Simulation summary

GGA-PBEsol gives WRu2Ni (P4/mmm) a Debye characteristic temperature from elastic data of 484.5 K.

GGA-PBEsol gives SrAg2Y (Fm-3m) a Debye characteristic temperature from elastic data of 208.1 K.

GGA-PBEsol gives Ta5Ni (C2/m) a Debye characteristic temperature from elastic data of 260.6 K.

HSE predicts that Ga3AlN3P (P3m1) has a Debye characteristic temperature from elastic data of 570.4 K.

HSE03 predicts that RbCs4AuP2 (R-3m) has a Debye characteristic temperature from elastic data of 112.2 K.

rVV10 predicts that Ba2CuZn (R3m) has a Debye characteristic temperature from elastic data of 122.7 K.

MACE-MPA-0 (machine-learned potential) predicts that InGa6As4Sb3 (Cm) has a Debye characteristic temperature from elastic data of 242.1 K.

GGA-PBEsol gives ScInAl2N4 (C2/m) a Debye characteristic temperature from elastic data of 779.9 K.

GGA-PBEsol gives Rb4AuBr3 (Cmmm) a Debye characteristic temperature from elastic data of 122.8 K and an orientationally averaged effective hole mass (harmonic average) of 3.682 m_e.

GGA-PBEsol gives Ag2PbI4 (C2/m) a Debye characteristic temperature from elastic data of 83.69 K.

GGA-PBEsol predicts that MnFe (P-6m2) has a Debye characteristic temperature from elastic data of 684.5 K.

GGA-PBEsol gives Zr3NbSi4 (Pm) a Debye characteristic temperature from elastic data of 534.6 K.

GGA-PBEsol gives ZrSiP2 (Pm) a Debye characteristic temperature from elastic data of 573.9 K.

GGA-PBEsol predicts that Li5TlO4 (P2/m) has a Debye characteristic temperature from elastic data of 457.5 K.

GGA-PBEsol gives LiMgCuSn (F-43m) a Debye characteristic temperature from elastic data of 320.2 K.

GGA-PBEsol gives BaSrCa2P2O (I4mm) a Debye characteristic temperature from elastic data of 362.4 K.

GGA-PBEsol predicts that AlB3P4 (R3m) has a Debye characteristic temperature from elastic data of 714.5 K.

GGA-PBEsol predicts that CaMgLaWO6 (Cm) has a Debye characteristic temperature from elastic data of 395.1 K.

HISS+SOC predicts that LiSrP (P4/nmm) has a Debye characteristic temperature from elastic data of 389.7 K.

PET-OMat-S (machine-learned potential) gives W2IrPt (Pmmm) a Debye characteristic temperature from elastic data of 376.0 K.

GGA-PBEsol gives B8P5Sb3 (Pm) a Debye characteristic temperature from elastic data of 709.5 K.

GGA-PBEsol gives Sc2GaAl3N6 (P3m1) a Debye characteristic temperature from elastic data of 901.4 K.

GGA-PBEsol gives SrPdZn (P-6m2) a Debye characteristic temperature from elastic data of 216.7 K.

GGA-PBEsol gives ordered NaBr0.2I0.8 (I4/mmm) a Debye characteristic temperature from elastic data of 168.6 K.

BEEF-vdW predicts that BaCaOTe (P63mc) has a Debye characteristic temperature from elastic data of 195.2 K.

BEEF-vdW gives FrPdH (Cmcm) a Debye characteristic temperature from elastic data of 99.03 K.

GGA-PBEsol gives ScAu2Sb (I4/mmm) a Debye characteristic temperature from elastic data of 176.4 K.

MACE-MPA-0 (machine-learned potential) gives Si3C2Ge (Imm2) a Debye characteristic temperature from elastic data of 600.8 K.

MACE-MPA-0 (machine-learned potential) gives Ca4SiGeO8 (F222) a Debye characteristic temperature from elastic data of 510.6 K.

GGA-PBEsol predicts that ZrCuAg2 (I4/mmm) has a Debye characteristic temperature from elastic data of 246.2 K.

GGA-PBEsol predicts that In3AlAs3Sb (Pm) has a Debye characteristic temperature from elastic data of 243.6 K.

GGA-PBEsol gives LuScSe2 (R-3m) a Debye characteristic temperature from elastic data of 273.0 K.